{"compound": "NiLi3", "space_group": "P4/mmm", "method": "DFT-PBEsol", "resistivity times mean free path, ρλ (mean over directions) [10⁻¹⁶ Ω m²]": 9.258, "resistivity times mean free path, ρλ (in the basal plane) [10⁻¹⁶ Ω m²]": 7.384, "resistivity times mean free path, ρλ (along c) [10⁻¹⁶ Ω m²]": 18.80, "Poisson's ratio (Hill average)": 0.331, "longitudinal speed of sound in a polycrystal [km/s]": 4.465, "transverse speed of sound in a polycrystal [km/s]": 2.245}
{"compound": "Zr2InC", "space_group": "R-3m", "method": "DFT-PBEsol", "resistivity times mean free path, ρλ (mean over directions) [10⁻¹⁶ Ω m²]": 19.67, "resistivity times mean free path, ρλ (in the basal plane) [10⁻¹⁶ Ω m²]": 15.05, "resistivity times mean free path, ρλ (along c) [10⁻¹⁶ Ω m²]": 50.86, "Poisson's ratio (Hill average)": 0.236, "longitudinal speed of sound in a polycrystal [km/s]": 5.727, "transverse speed of sound in a polycrystal [km/s]": 3.368}
{"compound": "LaCuSb", "space_group": "P6_3/mmc", "method": "DFT-PBEsol", "resistivity times mean free path, ρλ (mean over directions) [10⁻¹⁶ Ω m²]": 15.51, "resistivity times mean free path, ρλ (in the basal plane) [10⁻¹⁶ Ω m²]": 14.16, "resistivity times mean free path, ρλ (along c) [10⁻¹⁶ Ω m²]": 19.13, "Poisson's ratio (Hill average)": 0.258, "longitudinal speed of sound in a polycrystal [km/s]": 4.402, "transverse speed of sound in a polycrystal [km/s]": 2.514}
{"compound": "TiNbWAl", "space_group": "P4mm", "method": "DFT-PBEsol", "resistivity times mean free path, ρλ (mean over directions) [10⁻¹⁶ Ω m²]": 21.74, "resistivity times mean free path, ρλ (in the basal plane) [10⁻¹⁶ Ω m²]": 19.54, "resistivity times mean free path, ρλ (along c) [10⁻¹⁶ Ω m²]": 28.04, "Poisson's ratio (Hill average)": 0.306, "longitudinal speed of sound in a polycrystal [km/s]": 5.484, "transverse speed of sound in a polycrystal [km/s]": 2.898}
{"compound": "WVSi2", "space_group": "P4mm", "method": "DFT-PBEsol", "resistivity times mean free path, ρλ (mean over directions) [10⁻¹⁶ Ω m²]": 15.20, "resistivity times mean free path, ρλ (in the basal plane) [10⁻¹⁶ Ω m²]": 11.68, "resistivity times mean free path, ρλ (along c) [10⁻¹⁶ Ω m²]": 38.33, "Poisson's ratio (Hill average)": 0.248, "longitudinal speed of sound in a polycrystal [km/s]": 6.663, "transverse speed of sound in a polycrystal [km/s]": 3.857}
{"compound": "Ir3Zn", "space_group": "I4/mmm", "method": "DFT-PBEsol", "resistivity times mean free path, ρλ (mean over directions) [10⁻¹⁶ Ω m²]": 10.15, "resistivity times mean free path, ρλ (in the basal plane) [10⁻¹⁶ Ω m²]": 9.085, "resistivity times mean free path, ρλ (along c) [10⁻¹⁶ Ω m²]": 13.25, "Poisson's ratio (Hill average)": 0.303, "longitudinal speed of sound in a polycrystal [km/s]": 5.064, "transverse speed of sound in a polycrystal [km/s]": 2.690}
{"compound": "MoRu2Si", "space_group": "P4/mmm", "method": "DFT-PBEsol", "resistivity times mean free path, ρλ (mean over directions) [10⁻¹⁶ Ω m²]": 7.886, "resistivity times mean free path, ρλ (in the basal plane) [10⁻¹⁶ Ω m²]": 6.420, "resistivity times mean free path, ρλ (along c) [10⁻¹⁶ Ω m²]": 14.52, "Poisson's ratio (Hill average)": 0.286, "longitudinal speed of sound in a polycrystal [km/s]": 6.971, "transverse speed of sound in a polycrystal [km/s]": 3.819}
{"compound": "LaYGaSi", "space_group": "F-43m", "method": "DFT-PBEsol", "resistivity times mean free path, ρλ (mean over directions) [10⁻¹⁶ Ω m²]": 16.19}
{"compound": "TiNbP2", "space_group": "P-3m1", "system": "at the lattice parameters of TiWP2", "method": "DFT-PBEsol", "remark": "doubtful", "resistivity times mean free path, ρλ (mean over directions) [10⁻¹⁶ Ω m²]": 11.41}
{"compound": "ZrPdGe", "space_group": "P-6m2", "method": "DFT-PBEsol", "resistivity times mean free path, ρλ (mean over directions) [10⁻¹⁶ Ω m²]": 15.80, "resistivity times mean free path, ρλ (in the basal plane) [10⁻¹⁶ Ω m²]": 26.95, "resistivity times mean free path, ρλ (along c) [10⁻¹⁶ Ω m²]": 8.645, "Poisson's ratio (Hill average)": 0.304, "longitudinal speed of sound in a polycrystal [km/s]": 5.345, "transverse speed of sound in a polycrystal [km/s]": 2.837}
{"compound": "TaRhNi2", "space_group": "I-4m2", "method": "DFT-PBEsol", "resistivity times mean free path, ρλ (mean over directions) [10⁻¹⁶ Ω m²]": 11.23, "resistivity times mean free path, ρλ (in the basal plane) [10⁻¹⁶ Ω m²]": 10.87, "resistivity times mean free path, ρλ (along c) [10⁻¹⁶ Ω m²]": 12.01, "Poisson's ratio (Hill average)": 0.325, "longitudinal speed of sound in a polycrystal [km/s]": 5.498, "transverse speed of sound in a polycrystal [km/s]": 2.798}
{"compound": "NbCuZn", "space_group": "P-6m2", "method": "DFT-PBEsol", "resistivity times mean free path, ρλ (mean over directions) [10⁻¹⁶ Ω m²]": 10.23, "resistivity times mean free path, ρλ (in the basal plane) [10⁻¹⁶ Ω m²]": 19.16, "resistivity times mean free path, ρλ (along c) [10⁻¹⁶ Ω m²]": 5.292, "Poisson's ratio (Hill average)": 0.307, "longitudinal speed of sound in a polycrystal [km/s]": 5.451, "transverse speed of sound in a polycrystal [km/s]": 2.878}